DFT results

| Formula | Symmetry | Case | Theory | Remark | Formation energy [eV] |
|---|---|---|---|---|---|
| In2Se | P63/mmc | neutral Se vacancy, 24-atom cell, In-rich | AM05 | doubtful: it includes the strain energy of another functional's geometry | 1.2 |
| Sn2HfGeO8 | Cm | neutral oxygen-site vacancy (VO) (site 1 of 8), relative to the pure elements, supercell of 36 atoms | SevenNet-0 (machine-learned potential) | - | 4.4 |
| antiperovskite Ca3GeN | - | neutral antisite germanium on the nitrogen sublattice (GeN), relative to the pure elements, supercell of 35 atoms | r2SCAN | doubtful | 4.0 |
| Y6Si2AsTe3 | P-1 | neutral Y vacancy (next to 3 Si and 3 Te), 36-atom cell, from the pure elements | MS0 | doubtful: it includes the strain energy of another functional's geometry | 4.4 |
| La2AgAu3Sn4 | P-4m2 | neutral La vacancy, 30-atom cell, from the pure elements | HSE06 | doubtful: it includes the strain energy of another functional's geometry | 4.0 |
| Zr3SSe4Te | P3m1 | neutral Te-on-Se antisite (site 3 of 4), 36-atom cell, from the pure elements | r2SCAN | doubtful: it includes the strain energy of another functional's geometry | 0.9 |
| InPtF6 | P-1 | neutral platinum-site vacancy (VPt), relative to the pure elements, supercell of 32 atoms | r²SCAN+D3(BJ) | - | -0.4 |
| Bi2Ni2HfMg | Fdd2 | neutral antisite hafnium on the bismuth sublattice (HfBi), relative to the pure elements, supercell of 24 atoms | TM | doubtful: it includes the strain energy of another functional's geometry | 1.9 |